{"compound": "PdBaAs", "space_group": "I4₁md, tetragonal", "method": "r2SCAN+rVV10", "ε2 at 3 eV excluding the intraband (Drude) term": 5.3, "ε2 at 5 eV excluding the intraband (Drude) term": 5.9}
{"compound": "YCo3Sn2", "space_group": "P6/mmm", "method": "r²SCAN", "ε2 at 3 eV excluding the intraband (Drude) term": 10, "ε2 at 5 eV excluding the intraband (Drude) term": 8.5}
{"compound": "Sn₂Au₉Ba₃", "space_group": "Immm, orthorhombic", "method": "r²SCAN", "ε2 at 0.5 eV excluding the intraband (Drude) term": 50, "ε2 at 0.75 eV excluding the intraband (Drude) term": 50, "ε2 at 1 eV excluding the intraband (Drude) term": 45, "ε2 at 1.25 eV excluding the intraband (Drude) term": 38, "ε2 at 1.5 eV excluding the intraband (Drude) term": 24, "ε2 at 2 eV excluding the intraband (Drude) term": 17}
{"compound": "InPd", "space_group": "P2₁3, cubic", "method": "r²SCAN", "ε2 at 0.5 eV excluding the intraband (Drude) term": 70, "ε2 at 0.75 eV excluding the intraband (Drude) term": 21, "ε2 at 1 eV excluding the intraband (Drude) term": 19, "ε2 at 1.25 eV excluding the intraband (Drude) term": 29, "ε2 at 1.5 eV excluding the intraband (Drude) term": 30, "ε2 at 2 eV excluding the intraband (Drude) term": 20}
{"compound": "LaRhPt", "space_group": "Imma", "method": "r²SCAN", "ε2 at 0.5 eV excluding the intraband (Drude) term": 36, "ε2 at 0.75 eV excluding the intraband (Drude) term": 31, "ε2 at 1 eV excluding the intraband (Drude) term": 33, "ε2 at 1.25 eV excluding the intraband (Drude) term": 38, "ε2 at 1.5 eV excluding the intraband (Drude) term": 46, "ε2 at 2 eV excluding the intraband (Drude) term": 23}
{"compound": "Mg8Pd", "space_group": "I4/mmm", "method": "r²SCAN", "ε2 at 3 eV excluding the intraband (Drude) term": 4.2, "ε2 at 5 eV excluding the intraband (Drude) term": 1.3}
{"compound": "ordered In₀.₅Al₀.₅Se", "space_group": "I4/mcm, tetragonal", "method": "r2SCAN+rVV10", "ε2 at 3 eV excluding the intraband (Drude) term": 4.8, "ε2 at 5 eV excluding the intraband (Drude) term": 11}
{"compound": "CuPd₄Y₅", "space_group": "P4/mmm, tetragonal", "method": "r²SCAN", "ε2 at 0.5 eV excluding the intraband (Drude) term": 30, "ε2 at 0.75 eV excluding the intraband (Drude) term": 14, "ε2 at 1 eV excluding the intraband (Drude) term": 8.7, "ε2 at 1.25 eV excluding the intraband (Drude) term": 11, "ε2 at 1.5 eV excluding the intraband (Drude) term": 12, "ε2 at 2 eV excluding the intraband (Drude) term": 7.1}
{"compound": "LuB₂C₂", "space_group": "P4/mbm, tetragonal", "method": "r²SCAN", "ε2 at 0.5 eV excluding the intraband (Drude) term": 22, "ε2 at 0.75 eV excluding the intraband (Drude) term": 16, "ε2 at 1 eV excluding the intraband (Drude) term": 5.3, "ε2 at 1.25 eV excluding the intraband (Drude) term": 2.5, "ε2 at 1.5 eV excluding the intraband (Drude) term": 1.5, "ε2 at 2 eV excluding the intraband (Drude) term": 6.0}
{"compound": "InAu₆Cu", "space_group": "P4/mmm, tetragonal", "method": "r²SCAN", "ε2 at 0.5 eV excluding the intraband (Drude) term": 74, "ε2 at 0.75 eV excluding the intraband (Drude) term": 24, "ε2 at 1 eV excluding the intraband (Drude) term": 9.4, "ε2 at 1.25 eV excluding the intraband (Drude) term": 4.9, "ε2 at 1.5 eV excluding the intraband (Drude) term": 3.2, "ε2 at 2 eV excluding the intraband (Drude) term": 3.6}
{"compound": "Zr2Ag2Zn15", "space_group": "R-3m", "method": "r²SCAN", "ε2 at 0.5 eV excluding the intraband (Drude) term": 81, "ε2 at 0.75 eV excluding the intraband (Drude) term": 59, "ε2 at 1 eV excluding the intraband (Drude) term": 37, "ε2 at 1.25 eV excluding the intraband (Drude) term": 30, "ε2 at 1.5 eV excluding the intraband (Drude) term": 25, "ε2 at 2 eV excluding the intraband (Drude) term": 18}
{"compound": "BiHg₂K₂", "space_group": "Immm, orthorhombic", "method": "r2SCAN+rVV10", "ε2 at 0.5 eV excluding the intraband (Drude) term": 0.86, "ε2 at 0.75 eV excluding the intraband (Drude) term": 1.5, "ε2 at 1 eV excluding the intraband (Drude) term": 3.1, "ε2 at 1.25 eV excluding the intraband (Drude) term": 4.7, "ε2 at 1.5 eV excluding the intraband (Drude) term": 5.8, "ε2 at 2 eV excluding the intraband (Drude) term": 23}
{"compound": "GaCu₂Sc₂", "space_group": "P4/mbm, tetragonal", "method": "r²SCAN", "ε2 at 3 eV excluding the intraband (Drude) term": 11, "ε2 at 5 eV excluding the intraband (Drude) term": 7.6}
{"compound": "ZrMgSc₂N", "space_group": "P4/mmm, tetragonal", "method": "r²SCAN", "ε2 at 0.5 eV excluding the intraband (Drude) term": 7.8, "ε2 at 0.75 eV excluding the intraband (Drude) term": 20, "ε2 at 1 eV excluding the intraband (Drude) term": 22, "ε2 at 1.25 eV excluding the intraband (Drude) term": 24, "ε2 at 1.5 eV excluding the intraband (Drude) term": 19, "ε2 at 2 eV excluding the intraband (Drude) term": 14}
{"compound": "Ag₂YbSe₂", "space_group": "P3̄m1, trigonal", "method": "r²SCAN", "ε2 at 3 eV excluding the intraband (Drude) term": 3.6, "ε2 at 5 eV excluding the intraband (Drude) term": 8.7}
{"compound": "RhBa", "space_group": "R3̄m, rhombohedral", "method": "r2SCAN+rVV10", "ε2 at 0.5 eV excluding the intraband (Drude) term": 18, "ε2 at 0.75 eV excluding the intraband (Drude) term": 19, "ε2 at 1 eV excluding the intraband (Drude) term": 18, "ε2 at 1.25 eV excluding the intraband (Drude) term": 24, "ε2 at 1.5 eV excluding the intraband (Drude) term": 17, "ε2 at 2 eV excluding the intraband (Drude) term": 12}
{"compound": "Ti₂BaAs₂", "space_group": "I4/mmm, tetragonal", "method": "r²SCAN", "ε2 at 3 eV excluding the intraband (Drude) term": 7.0, "ε2 at 5 eV excluding the intraband (Drude) term": 12}
{"compound": "Al₅CuHf", "space_group": "P4/mmm, tetragonal", "method": "r²SCAN", "ε2 at 3 eV excluding the intraband (Drude) term": 21, "ε2 at 5 eV excluding the intraband (Drude) term": 8.4}
{"compound": "Ga₃Ni₂Mg", "space_group": "Cmcm, orthorhombic", "method": "r²SCAN", "ε2 at 3 eV excluding the intraband (Drude) term": 13, "ε2 at 5 eV excluding the intraband (Drude) term": 8.3}
{"compound": "Hf2ZrIn", "space_group": "I4/mmm", "method": "r²SCAN", "ε2 at 3 eV excluding the intraband (Drude) term": 12, "ε2 at 5 eV excluding the intraband (Drude) term": 8.2}
{"compound": "CuZrY", "space_group": "Cmcm, orthorhombic", "method": "r²SCAN", "ε2 at 3 eV excluding the intraband (Drude) term": 13, "ε2 at 5 eV excluding the intraband (Drude) term": 6.6}
{"compound": "InCoLa₄", "space_group": "C2/m, monoclinic", "method": "r²SCAN", "ε2 at 0.5 eV excluding the intraband (Drude) term": 84, "ε2 at 0.75 eV excluding the intraband (Drude) term": 52, "ε2 at 1 eV excluding the intraband (Drude) term": 41, "ε2 at 1.25 eV excluding the intraband (Drude) term": 35, "ε2 at 1.5 eV excluding the intraband (Drude) term": 28, "ε2 at 2 eV excluding the intraband (Drude) term": 23}
{"compound": "PtSc₄Ge₃", "space_group": "Pmm2, orthorhombic", "method": "r²SCAN", "ε2 at 0.5 eV excluding the intraband (Drude) term": 45, "ε2 at 0.75 eV excluding the intraband (Drude) term": 42, "ε2 at 1 eV excluding the intraband (Drude) term": 35, "ε2 at 1.25 eV excluding the intraband (Drude) term": 25, "ε2 at 1.5 eV excluding the intraband (Drude) term": 22, "ε2 at 2 eV excluding the intraband (Drude) term": 17}
{"compound": "In₆MgY₅", "space_group": "Immm, orthorhombic", "method": "r²SCAN", "ε2 at 3 eV excluding the intraband (Drude) term": 13, "ε2 at 5 eV excluding the intraband (Drude) term": 7.0}
{"compound": "BaYPt2Zn2", "space_group": "P-3m1", "method": "r²SCAN", "ε2 at 3 eV excluding the intraband (Drude) term": 9.0, "ε2 at 5 eV excluding the intraband (Drude) term": 4.4}
{"compound": "CuFeHf₂", "space_group": "Fm3̄m, cubic", "method": "r²SCAN", "ε2 at 3 eV excluding the intraband (Drude) term": 11, "ε2 at 5 eV excluding the intraband (Drude) term": 11}
{"compound": "Sc₄GeAs₂P", "space_group": "P2/m, monoclinic", "method": "r²SCAN", "ε2 at 3 eV excluding the intraband (Drude) term": 13, "ε2 at 5 eV excluding the intraband (Drude) term": 8.1}
{"compound": "RuFe₂Ge", "space_group": "Pmmm, orthorhombic", "method": "r²SCAN", "ε2 at 0.5 eV excluding the intraband (Drude) term": 33, "ε2 at 0.75 eV excluding the intraband (Drude) term": 35, "ε2 at 1 eV excluding the intraband (Drude) term": 44, "ε2 at 1.25 eV excluding the intraband (Drude) term": 35, "ε2 at 1.5 eV excluding the intraband (Drude) term": 32, "ε2 at 2 eV excluding the intraband (Drude) term": 26}
{"compound": "Ba6Au5Ge", "space_group": "Cmmm", "method": "r²SCAN", "ε2 at 0.5 eV excluding the intraband (Drude) term": 37, "ε2 at 0.75 eV excluding the intraband (Drude) term": 33, "ε2 at 1 eV excluding the intraband (Drude) term": 38, "ε2 at 1.25 eV excluding the intraband (Drude) term": 19, "ε2 at 1.5 eV excluding the intraband (Drude) term": 13, "ε2 at 2 eV excluding the intraband (Drude) term": 6.6}
{"compound": "Cd₃Ho", "space_group": "Cmcm, orthorhombic", "method": "r²SCAN", "ε2 at 3 eV excluding the intraband (Drude) term": 12, "ε2 at 5 eV excluding the intraband (Drude) term": 5.7}
{"compound": "InCuSr", "space_group": "C2/m, monoclinic", "method": "r²SCAN", "ε2 at 0.5 eV excluding the intraband (Drude) term": 55, "ε2 at 0.75 eV excluding the intraband (Drude) term": 48, "ε2 at 1 eV excluding the intraband (Drude) term": 38, "ε2 at 1.25 eV excluding the intraband (Drude) term": 32, "ε2 at 1.5 eV excluding the intraband (Drude) term": 19, "ε2 at 2 eV excluding the intraband (Drude) term": 13}
{"compound": "antiperovskite GaCo₃N", "method": "r²SCAN", "ε2 at 3 eV excluding the intraband (Drude) term": 11, "ε2 at 5 eV excluding the intraband (Drude) term": 17}